{"compound": "amorphous oxide with a metal composition of In:Ga:Zn = 1:2:1", "system": "In atom (bonded to 5 O; 3.27 Å from the defect) at an O vacancy holding two H (charge +2; as one H on metal and a hydroxyl; the missing O was bonded to 1 In, 2 Ga and 1 Zn; nearest metals Zn at 1.8 Å, In at 2.0 Å, Ga at 2.4 Å, Ga at 2.8 Å and Ga at 3.2 Å)", "method": "DFT (r2SCAN)", "remark": "such values missed their lab check, which had only other elements; a learned potential made the glass; includes a lasting rearrangement of the glass", "¹¹⁵In C_Q [MHz]": 165, "EFG asymmetry parameter η": 0.80}
{"compound": "post-reaction complex for the gas-phase ligand metathesis InF3 + AlH3 → InHF2 + AlH2F", "system": "multiplicity: singlet", "method": "ωB97M-V//ωB97X-D3(BJ)", "remark": "not checked against measurements", "H(298 K) − ΣH(free reactants, 298 K) [kJ mol⁻¹]": -377.0}
{"compound": "gaseous SiF3(NMe2)", "system": "name: (dimethylamino)trifluorosilane", "method": "B2GP-PLYP-D3(BJ)//ωB97X-D3(BJ)", "remark": "not checked against measurements", "IP_vert [eV]": 9.57, "adiabatic IP [eV]": 8.94}
{"compound": "Hf(OtBu)4 adsorbed on bare Cu2O(111)", "system": "intact molecule, surface coverage 0.81 nm^-2", "method": "r2SCAN+rVV10", "remark": "not checked against measurements", "adsorption energy E_ads (negative = exothermic) [eV]": -3.54}
{"compound": "the gas-phase dissociation Ru(chd)(CO)2⁻ → Ru(chd)(CO)⁻ + CO", "system": "chd: 1,3-cyclohexadiene", "method": "ωB97M-V//ωB97X-D3(BJ)", "remark": "not checked against measurements", "ΔE of dissociation at 0 K [eV]": 2.16}
{"compound": "clean W(110)", "system": "reaction Ta(NMe2)5 → Ta(NMe2)4* + NMe2* (Ta(NMe2)5 = pentakis(dimethylamido)tantalum) at a full inhibitor layer of acetylacetone (enol) (bound by Hacac → C5H7O2* + ½ H2; 2.7 per nm²), less one molecule per cell,, 1.48 nm² supercell", "method": "r2SCAN+rVV10", "atoms-in-molecules (AIM) charge of the reacting W atom at the transition state [e]": 0.24, "atoms-in-molecules (AIM) charge of the reacting Ta atom at the transition state [e]": 2.53, "atoms-in-molecules (AIM) charge of the reacting N atom at the transition state [e]": -1.14}
{"compound": "Ti(HBr)(NH2)Br2 adsorbed on N/Ti-terminated TiN(100)", "method": "optB88-vdW//rev-vdW-DF2", "remark": "the same calculation in rev-vdW-DF2 missed its lab check", "energy of formation from Ti(s), HBr(g), NH3(g) and H2(g) [eV]": -6.31}
{"compound": "a-Al2O3 (7.2 OH/nm²)", "system": "reaction O-H* + B2H6 → O-B2H5* + H2, 1.11 nm² supercell", "method": "HSE06-D3(BJ)//r2SCAN+rVV10", "remark": "r2SCAN+rVV10 missed its lab check on barriers; a higher saddle may lie on the way; includes a surface proton's move; one patch of a glass that a learned potential made; other bonds change too; the slab has a lower form", "activation barrier relative to the adsorbed state [eV]": 0.91}
{"compound": "amorphous oxide with a metal composition of In:Ga:Zn = 1:1:4", "system": "Ga atom (bonded to 4 O; 3.46 Å from the defect) at interstitial H (charge -1; as H on metal; nearest metals Ga at 1.6 Å, In at 2.2 Å, Zn at 2.5 Å, In at 3.4 Å and Ga at 3.5 Å)", "method": "HSE06 on r2SCAN geometries", "remark": "such values missed their lab check; a learned potential made the glass; usually not the lowest form at this charge; includes a lasting rearrangement of the glass", "⁷¹Ga quadrupolar coupling constant C_Q [MHz]": 13.4}
{"compound": "a-InGaZnO4 (cooling rate 3 K/ps)", "system": "In atom (bonded to 5 O at 2.07 to 2.24 Å), quenched sample no. 2, free of defects", "method": "DFT (r2SCAN)", "remark": "such values missed their lab check, which had only other elements; a learned potential made the glass", "¹¹⁵In C_Q [MHz]": -200, "EFG asymmetry parameter η": 0.42}
{"compound": "neutral Co atom interacting with a neutral Ge atom in vacuum", "system": "unrestricted formalism, lowest electronic state obtained", "method": "scalar-relativistic r2SCAN", "⟨S²⟩ value at R = 2 Å": 1.50}
{"compound": "reaction RhCp(CO)* → Rh(CO)* + (Cp)* on Rh(111)", "method": "optB88-vdW//rev-vdW-DF2", "remark": "the same calculation in rev-vdW-DF2 missed its lab check; DFT didn't follow the whole path", "activation energy from the adsorbed reactant [eV]": 0.61}
{"compound": "gadolinium-doped ZrO2 in the polar Pca2_1 phase, Gd on 6.25% of cation sites with compensating V_O on 1.56% of O sites", "system": "biaxially strained (+3%) (001) film, one Zr30Gd2O63 special quasi-random supercell, monodomain state, direction 1 the long axis and direction 3 the polar axis, with P measured from fluorite", "method": "DFT (LDA)", "remark": "not checked against measurements", "substrate-clamped piezoelectric constant d33,f in the out-of-plane direction [pm/V]": -7.02}
{"compound": "W native oxide, modeled as a-WO3 with 4.1 OH/nm²", "system": "reaction O-H* + MoCl5 → O-MoCl4* + HCl at a full inhibitor layer of (dimethylamino)trimethylsilane (bound by SiMe3(NMe2) + H* → SiC3H9* + C2H7N; 2.7 per nm²), less one molecule per cell,, 1.46 nm² supercell", "method": "optB88-vdW//r2SCAN+rVV10", "remark": "not checked against measurements; a product has no bond to the surface, and might desorb; a surface atom is drawn up, over an unknown barrier; may be too low, as electrons probably enter the slab's coarsely sampled conduction band; one patch of a glass that a learned potential made", "reaction energy from the separated reactants to the adsorbed products [eV]": -0.76, "reaction energy from the separated reactants to the separated products [eV]": -0.35}
{"compound": "wurtzite-type AlN with boron substituted on 4.17% of the cation sites", "system": "(0001) film, in-plane biaxial strain +2%, a single quasi-random Al46B2N48 configuration", "method": "DFT (LDA)", "remark": "not checked against measurements", "κ_⊥ (static, perpendicular to c, fixed strain)": 8.65, "ε_33^S (static)": 10.11}
{"compound": "wurtzite-phase ZnO(0001) ALD starting surface with 5.6 bridging hydroxyls (OH) per nm²", "system": "reaction O-H* + ZnEt2 → O-ZnEt* + C2H6 (first ligand exchange), 1.08 nm² surface cell", "method": "r2SCAN+rVV10", "remark": "other bonds change too; the polar slab has an unscreened field", "ZPE(separated products) − ZPE(separated reactants) [eV]": 0.01}
{"compound": "rhombohedral AlLaO3", "system": "substitutional fluorine on the oxygen site adjacent to a hydrogen interstitial defect, global-minimum configuration found for each charge state", "method": "hybrid DFT (HSE06)", "remark": "rough, as the host's stress is far from linear; not checked against measurements", "lowest principal value of the force dipole tensor at defect charge q = 0 (positive when it dilates the crystal) [eV]": -1.0, "intermediate eigenvalue of the elastic dipole tensor in charge state 0 (positive for lattice expansion) [eV]": 8.9, "largest principal value of the elastic dipole tensor in charge state 0 (positive for lattice expansion) [eV]": 25.6}
{"compound": "aniline adsorbed on bare hexagonal La2O3(0001)", "system": "intact molecule, surface coverage 0.83 nm^-2", "method": "HSE06-D3//r2SCAN+rVV10", "adsorption energy E_ads (negative = exothermic) [eV]": -1.30}
{"compound": "Ni substituting for one Ru atom at a depth of 4.6 Å in Ru(10-10)", "method": "rev-vdW-DF2", "remark": "this method missed its lab check on pure metals", "substitutional defect formation energy E_f (μ_Ni from ferromagnetic bulk Ni, μ_Ru from bulk Ru) [eV]": 0.32}
{"compound": "gas-phase dissociative ionization e⁻ + SnF(dmamp) → Sn(dmamp) + F⁺ + 2 e⁻", "system": "dmamp: 1-dimethylamino-2-methyl-2-propoxo", "method": "B2GP-PLYP-D3(BJ)//ωB97X-D3(BJ)", "remark": "not checked against measurements", "0 K thermochemical limit for the reaction [eV]": 22.84}
{"compound": "reaction MoO2Cl2(g) + 5 SiH2I2(g) → MoSi2(s) + SiCl2(g) + 2 SiO(g) + 5 H2(g) + 10 I(g)", "method": "ωB97M(2) with measured sublimation enthalpies and rev-vdW-DF2's formation energy of the solid", "remark": "the same calculation in ωB97M-V missed its lab check", "enthalpy of reaction at 298 K [eV]": 18.16}
{"compound": "gaseous HfHCl", "system": "name: chlorohydridohafnium", "method": "ωB97M-V//ωB97X-D3(BJ)", "remark": "not checked against measurements; spin-contaminated", "IP_vert [eV]": 7.68, "adiabatic IP [eV]": 7.27, "EA_v [eV]": 0.72, "adiabatic electron affinity (EA_a) [eV]": 0.94, "anion vertical detachment energy [eV]": 1.10}
{"compound": "self-trapped holes (a peroxide at charge +2) in amorphous In-Ga-Zn oxide (In:Ga:Zn = 5:1:3)", "system": "on atoms within a few Å of an O site at the top of the valence band, originally bonded to Zn at 1.95 Å, Zn at 2.05 Å, In at 2.15 Å, In at 2.19 Å, Fermi level at the conduction band minimum, against the perfect film", "method": "HISS", "remark": "a learned potential made the glass; not checked against measurements, and a related check on crystals missed; one site in one model", "formation energy of the defect in the +2 charge state [eV]": 3.77}
{"compound": "clean Mo(110)", "system": "ordered monolayer of the thiol C6H6S (R-SH → RS* + ½ H2, R = phenyl)", "method": "rev-vdW-DF2", "remark": "not checked against measurements; a small difference, which magnifies errors", "grafting energy per additional molecule between grafting densities of 3.58 and 4.09 nm⁻² (negative = favourable) [eV]": -2.2, "grafting energy per additional molecule between grafting densities of 4.09 and 4.77 nm⁻² (negative = favourable) [eV]": -3.0}
{"compound": "intermediate in the aqueous cleavage of the Si-O bond of Si(CH2NH2)(OH)2-OSiH3 (a cluster model of a low-k film or a silane's monolayer) by OH⁻", "system": "3 further explicit waters, etchant at 1 mol/L, associative path; at this point: adduct", "method": "ωB97M-V/SMD//B3LYP-D4", "Wiberg bond index of the Si–O bond to the leaving group": 0.53, "q_IAO(central Si) [e]": 1.77, "IAO charge q(O) of the leaving atom [e]": -1.04}
{"compound": "gaseous NO3", "system": "name: the neutral radical of the nitrato ligand", "method": "ωB97M-V without VV10//ωB97X-D3(BJ)", "remark": "not checked against measurements", "average static electronic dipole polarizability [Å^3]": 4.19}
{"compound": "H2S on the monoclinic ZrO2(-111) facet, hydroxylated with 2.3 terminal and 2.3 bridging OH per nm² and carrying 2.3 H2O per nm²", "system": "intact molecule, surface coverage 0.75 nm^-2", "method": "RPBE-D3//r2SCAN+rVV10", "remark": "not checked against measurements", "adsorption energy E_ads (negative = exothermic) [eV]": -0.53}
{"compound": "diamond cubic Si", "system": "cadmium at a substitutional site, charge 0, spin 1, about C3v symmetry, nucleus: Si with 4 Si at 2.33 to 2.36 Å, 4.71 Å from the atom with the most spin, mean of 3 alike", "method": "DD-PBE0 on HSE06 geometries", "remark": "the ground state is unsure", "∫(ρ↑ − ρ↓) dV over the atom's Voronoi cell [electrons]": 0.014}
{"compound": "BI3(ads) → BI2(ads) + I(ads) on the Cu(111) surface", "method": "optB88-vdW//rev-vdW-DF2", "remark": "the same calculation in rev-vdW-DF2 missed its lab check", "activation energy from the adsorbed reactant [eV]": 0.00, "E_TS relative to the gas-phase reactant [eV]": -1.84}
{"compound": "gaseous SiH2Br", "system": "name: bromosilyl radical", "method": "ωB97M-V//ωB97X-D3(BJ)", "adiabatic IP [eV]": 7.68}
{"compound": "antipolar orthorhombic (Pbca) ZrO2 with Ce on 9.38% of the cation sites", "system": "stress-free, one quasi-random Zr29Ce3O64 cell", "method": "HSE06 on r2SCAN+rVV10 geometries", "remark": "not checked against measurements", "highest occupied state relative to that of the ferroelectric Pca2_1 phase (anion alignment) [eV]": -0.11, "anion-aligned conduction band edge, with the polar Pca21 phase's conduction band edge as zero [eV]": 0.01}
{"compound": "CSi", "space_group": "P6_3mc", "system": "brittle cleavage parallel to the (0001) crystallographic plane, 4H, interlayer spacing 1.89 Å at the cut, complementary Si- and C-terminated faces", "method": "DFT (r2SCAN)", "remark": "on a k-mesh that may miss the band edges", "computed band gap at a rigid opening of 1.05 Å [eV]": 0.94, "computed band gap at a rigid opening of 1.4 Å [eV]": 0.65, "computed band gap at a rigid opening of 1.9 Å [eV]": 0.79, "computed band gap at a rigid opening of 2.6 Å [eV]": 0.52, "computed band gap at a rigid opening of 3.6 Å [eV]": 0.32}